Calculations on a top Sn atom (originally bonded to 5 O and 1 F) carrying 3 Cl (the surface has 3 F fewer) on fluorinated (110) face of rutile-phase SnO2 carrying 9.3 fluorine atoms per square nanometer (1.29 nm² cell) with r²SCAN+rVV10 (remark: a state may be metastable; sensitive to the slab's thickness) yield a Bader charge of the Sn atom of 2.25 e, a total Bader charge of the ligands of -1.49 e, an outward displacement of the Sn atom of 2.14 Å, a length of the Sn atom's shortest bond to the surface of 2.06 Å and a number of the Sn atom's remaining bonds to the surface of 2.
Calculations on a top Sn atom (originally bonded to 6 F) carrying 2 SCH3 (the surface has 2 F fewer) on SnF4(001) (1.65 nm² cell) with r²SCAN+rVV10 (remark: a state may be metastable) yield a Bader charge of the Sn atom of 2.34 e, a total Bader charge of the ligands of -0.46 e, an outward displacement of the Sn atom of 0.42 Å, a length of the Sn atom's shortest bond to the surface of 2.09 Å and a number of the Sn atom's remaining bonds to the surface of 3.
With HSE06, we obtain for Sn-for-Mo substitution in a freestanding 2H-phase MoS2 monolayer (remark: such sites, shapes and spins missed their lab check) a Bader charge of the Sn atom (charge -1) of 1.68 e, a net spin moment (charge -2) of 0.0 μB, a distance from the Sn atom to its nearest neighbour, S (charge -2) of 2.51 Å and a Bader charge of the Sn atom (charge -2) of 1.70 e.